DFT results

tetragonal CuBi₂TiO₆ (P4mm, tetragonal)
functional: PBE+D3(BJ)
enthalpy of formation: -1.59 eV/atom

cuprite (copper(I) oxide), +3% uniaxial deformation along [111], cell otherwise fixed
functional: WC
calculated band gap: 0.47 eV
measured: unstrained Cu2O (Pn-3m): band gap = 2.0 eV (bulk)

monoclinic Co₂Ni₂GeSi₃ (Pm, monoclinic), +1.6% (001) biaxial strain
functional: r2SCAN meta-GGA
density of states within about 0.2 eV of the Fermi energy: 0.344 states/eV per atom

La2FeAlO6 (P4/mmm)
functional: DFT-LDA
density of states at the Fermi level: 0.262 states/eV per atom
spin polarisation in the vicinity of the Fermi level: -56.87 %

GeCrTe3, sheet
functional: DFT (PBE)
magnetization M: 0.60 μ_B/atom

orthorhombic SnGeO₂ (Cmc2₁, orthorhombic), at 3 GPa
functional: rev-vdW-DF2
unit-cell parameter a: 4.605 Å
b: 4.827 Å
unit-cell edge length c: 10.93 Å
ρ: 6.106 g/cm3
average nearest-neighbor distance: 1.989 Å
shortest Sn–neighbor distance in the first coordination shell: 2.161 Å

MoVS4 (P-6m2), +1.5% biaxial strain in the (0001) plane
functional: r2SCAN meta-GGA
density of states within about 0.2 eV of the Fermi energy: 0.102 states/eV per atom
spin polarisation in the vicinity of the Fermi level: -22.80 %
largest local magnetic moment (spin contribution): 1.016 μ_B

cubic BaSrZr₂O₆ (Fm3̄m, cubic)
functional: DFT (PBEsol)
conduction-band effective mass: 0.49 m₀

orthorhombic LaMoSb₃ (Pbcm, orthorhombic), at the lattice parameters of LaCrSb₃
functional: DFT (PBE)
average nearest-neighbor distance: 2.939 Å
mean Mo-site bond distance (CN = 8): 2.856 Å

HfTi3N4 (Pm-3m)
functional: DFT (PBEsol)
incompressibility: 291 GPa

tetragonal ScH₂F (P4/mmm, tetragonal)
functional: r2SCAN meta-GGA
softest optical mode frequency at q = 0 (negative if unstable): -125.1 cm^-1

monoclinic AgCuAl (C2/m, monoclinic)
functional: PET-OMAD-S (machine-learned potential)
remark: without LO-TO splitting
highest optical phonon frequency at Γ: 279 cm^-1